compound & symmetry & system & theory & remark & ¹H isotropic hyperfine coupling constant [MHz] & ¹H dipolar hyperfine coupling T (A∥ = a$_{iso}$ + 2T) [MHz] & local spin population from Voronoi analysis [electrons] \\
\hline
zircon (ZrSiO$_4$) & - & H$_{i}$ center, charge 0, spin 1/2, about C1 symmetry, nucleus: H with 1 O at 0.99 Å and 1 Zr at 2.53 Å, part of the defect, 2.53 Å from the atom with the most spin & r2SCAN on HSE06 geometries & this charge is never the stable one & 8.14 & 4.13 & 0.018 \\
beta-gallia & C2/m & Be$_{Ga}$–H$_{i}$, charge +1, spin 1/2, on the Ga site with 4 O at a mean 1.84 Å, about C1 symmetry, nucleus: H with 1 O at 0.97 Å, part of the defect, 3.14 Å from the atom with the most spin & r2SCAN on HSE06 geometries & - & -0.79 & 1.80 & 0.001 \\